First-principles data

| Compound | Case | Functional | Remark | Fermi level above the amorphous La2O3 VBM at which charge states +2 and +1 have equal formation energy [eV] |
|---|---|---|---|---|
| V_O + F near the interface of a-La2O3 on a-SiO2 | 1.8 Å into the a-La2O3 from interface 1 | TASK | one site in one model; a metastable level in HSE06; the glass itself may hold the carrier; includes a wider rearrangement of the stack; the same calculation in HSE06 missed its lab check | 0.41 |